First-principles data

Within PBEsol (partly with r²SCAN force constants) + T-matrix and Boltzmann transport, an oxygen substitutional on carbon (O_C) in 4H-SiC (4H polytype, C(h) site, q = +1, 1 unpaired electron, no phonon-carrier scattering, directionally averaged) (remark: the same calculation in r2SCAN missed its lab check on dopants that give free carriers; the defect's scattering is probably a little low; leaves out scattering by the defect's spin or reorientation; from a small supercell, whose images affect the defect strongly) is found to have a threshold defect concentration (10% decrease in lattice thermal conductivity κ_lat, 300 K) of 3.3e+18 cm⁻³ and a threshold defect concentration (50% decrease in lattice thermal conductivity κ_lat, 300 K) of 6.1e+19 cm⁻³.
The oxygen interstitial (O_i) in zincblende AlP [F-43m] (q = -2, no scattering by free electrons or holes) was studied in PBEsol (partly with r²SCAN force constants) + T-matrix and Boltzmann transport (remark: the same calculation in r2SCAN missed its lab check on dopants that give free carriers; the defect's scattering is probably a little low), where its threshold defect concentration (10% decrease in lattice thermal conductivity κ_lat, 300 K) equals 8.7e+18 cm⁻³ and its threshold defect concentration (50% decrease in lattice thermal conductivity κ_lat, 300 K) equals 1.1e+20 cm⁻³.
Within r²SCAN + T-matrix and Boltzmann transport, a carbon substitutional on oxygen (C_O) in α-Al2O3 (q = -1, S = 1/2, no electron-phonon scattering, orientational average) (remark: this method missed its lab check on dopants that give free carriers; the defect's scattering is probably a little low; leaves out scattering by the defect's spin or reorientation) is found to have a threshold defect concentration (10% decrease in lattice thermal conductivity κ_lat, 300 K) of 1.6e+20 cm⁻³.
A lithium substitutional on indium (Li_In) in ZnInGaO4 [R3m] (ordered structure, charge state -2, phonon-carrier scattering neglected, directionally averaged) was studied in PBEsol (partly with r²SCAN force constants) + T-matrix and Boltzmann transport (remark: the same calculation in r2SCAN missed its lab check on dopants that give free carriers; the defect's scattering is probably a little low; the real, disordered material conducts heat much less well; rough, as an atom is too loosely held to be harmonic), where its threshold defect concentration (10% decrease in lattice thermal conductivity κ_lat, 300 K) equals 3.8e+19 cm⁻³ and its threshold defect concentration (50% decrease in lattice thermal conductivity κ_lat, 300 K) equals 5.8e+20 cm⁻³.
An indium substitutional on gallium (In_Ga) in monoclinic Ga2O3 (octahedral Ga site, neutral charge state, directionally averaged) was studied in PBEsol (partly with r²SCAN force constants) + T-matrix and Boltzmann transport (remark: the same calculation in r2SCAN missed its lab check), where its threshold defect concentration (10% decrease in lattice thermal conductivity κ_lat, 300 K) equals 1.1e+20 cm⁻³.
Within r²SCAN + T-matrix and Boltzmann transport, silver at a substitutional site (Ag_C) in cubic diamond (C) (uncharged, 3 unpaired e⁻) (remark: this method missed its lab check; leaves out scattering by the defect's spin or reorientation) is found to have a threshold defect concentration (10% decrease in lattice thermal conductivity κ_lat, 300 K) of 1.5e+18 cm⁻³ and a threshold defect concentration (50% decrease in lattice thermal conductivity κ_lat, 300 K) of 2.1e+19 cm⁻³.
A molybdenum substitutional on aluminum (Mo_Al) in wurtzite AlN [P6_3mc] (orientation-averaged, defect charge +1, spin moment 2 μB, neglecting scattering by free electrons and holes) was studied in HSE06 (partly with r²SCAN force constants) + T-matrix and Boltzmann transport (remark: the same calculation in r2SCAN missed its lab check on dopants that give free carriers; the defect's scattering is probably a little low; leaves out scattering by the defect's spin or reorientation), where its threshold defect concentration (10% decrease in lattice thermal conductivity κ_lat, 300 K) equals 2.7e+18 cm⁻³ and its threshold defect concentration (50% decrease in lattice thermal conductivity κ_lat, 300 K) equals 5.3e+19 cm⁻³.
B on Si's site in zinc-blende GeSi [F-43m] (ordered model, charge -1, no free-carrier scattering) was studied in HSE06 (partly with r²SCAN force constants) + T-matrix and Boltzmann transport (remark: the same calculation in r2SCAN missed its lab check on dopants that give free carriers; the real, disordered material conducts heat much less well), where its threshold defect concentration (10% decrease in lattice thermal conductivity κ_lat, 300 K) equals 3.4e+19 cm⁻³ and its threshold defect concentration (50% decrease in lattice thermal conductivity κ_lat, 300 K) equals 6.9e+20 cm⁻³.